crystal	symmetry	system	theory	remark	result
CNTi2	No. 141	interstitial sodium (Na_i) diffusion, an ordered alloy	optB86b-vdW on r2SCAN geometries	not checked against measurements	barrier to long-range 3D migration 0.66 eV; solution energy at the highest saddle point, relative to bulk Na 10.38 eV
niobium disilicide	No. 180	interstitial sodium (Na_i) diffusion	RPBE on r2SCAN geometries	not checked against measurements	migration energy along [001] 0.59 eV; barrier to long-range 3D migration 1.39 eV; solution energy at the highest saddle point, relative to bulk Na 6.70 eV
Al3Ru2	No. 139	vacancy-mediated migration of manganese, on Ru's site, paired with a vacancy of Ru	optB86b-vdW on r2SCAN geometries	not checked against measurements; an upper bound; activation energies built on it missed their lab check	activation energy for migration within the (001) plane 3.11 eV; Em (3D), upper bound 5.88 eV; energy of the highest solute–vacancy exchange transition state above the lowest-energy solute–vacancy pair 2.38 eV
RuTi	No. 221	vacancy-mediated migration of lithium, on Ru's site, paired with a vacancy of Ru	r2SCAN	not checked against measurements; an upper bound; activation energies built on it missed their lab check	barrier to long-range 3D migration 4.20 eV; energy of the highest solute–vacancy exchange transition state above the lowest-energy solute–vacancy pair 2.56 eV
N3Nb4	No. 139	interstitial nickel (Ni_i) diffusion	r2SCAN	not checked against measurements; a lower path may be missing	activation energy for migration within the (001) plane 3.54 eV; Em (3D), upper bound 4.25 eV; solution energy at the highest saddle point, relative to bulk Ni 5.60 eV
molybdenum phosphide	No. 187	vacancy-mediated migration of lithium, on Mo's site, paired with a vacancy of Mo	r2SCAN	not checked against measurements; a structure wasn't relaxed in its final electronic state; a saddle isn't fully relaxed; activation energies built on it missed their lab check	activation energy for migration within the (001) plane 3.85 eV; Em (3D), upper bound 5.26 eV; energy of the highest solute–vacancy exchange transition state above the lowest-energy solute–vacancy pair 0.64 eV
ScAl	Pm-3m	Mg migration by the vacancy mechanism, on Sc's site, paired with a vacancy of Sc	PBEsol on r2SCAN geometries	not checked against measurements; the whole cell distorts, so it may depend on the cell's size; an upper bound; activation energies built on it missed their lab check	barrier to long-range 3D migration 1.66 eV; energy of the highest solute–vacancy exchange transition state above the lowest-energy solute–vacancy pair 1.34 eV
diniobium nitride	No. 162	vacancy-mediated migration of zirconium, on Nb's site, paired with a vacancy of Nb	PBEsol on r2SCAN geometries	not checked against measurements; activation energies built on it missed their lab check	activation energy for migration within the (001) plane 3.19 eV; Em (3D), upper bound 3.71 eV; energy of the highest solute–vacancy exchange transition state above the lowest-energy solute–vacancy pair 2.79 eV